We ran r2SCAN+rVV10 on cesium chloride (110)/barium stannate (110) and found that its W_sep is 0.842 J/m², its minimum atom–atom distance between film and substrate is 2.90 Å and its interface dipole is -1.73 eV. We ran r2SCAN+rVV10 on beryllium oxide (101̄0)/RbYS₂(101̄4) and found that its W_sep is 1.04 J/m², its minimum atom–atom distance between film and substrate is 2.28 Å and its interface dipole is 0.738 eV. When gadolinium scandate (110)/4H silicon carbide (112̄0) is calculated with r2SCAN+rVV10, the W_sep is 2.89 J/m², the minimum atom–atom distance between film and substrate is 1.69 Å and the interface dipole is -3.58 eV. When barium oxide (100)/Bi₂Al₄O₉(001) is calculated with r2SCAN+rVV10, the W_sep is 0.798 J/m², the minimum atom–atom distance between film and substrate is 2.27 Å and the interface dipole is -1.67 eV. We ran r2SCAN+rVV10 on tantalum hemicarbide (101̄0)/AlGaN₂(010) [wurtzite (10-10)] (remark: this method failed a lab check: work of separation) and found that its W_sep is 4.67 J/m². When tantalum dioxide (100)/hexagonal gallium nitride (112̄0) is calculated with r2SCAN+rVV10 (remark: this method failed a lab check: work of separation), the W_sep is 2.13 J/m². We ran r2SCAN+rVV10 on Pnma SrRuO3(100) on F-43m BeTe(110) (remark: this method failed a lab check: work of separation) and found that its W_sep is 1.83 J/m². When aluminum arsenide (110)/copper gallium diselenide (110) is calculated with r2SCAN+rVV10, the W_sep is 1.52 J/m², the minimum atom–atom distance between film and substrate is 2.34 Å and the interface dipole is -0.0445 eV.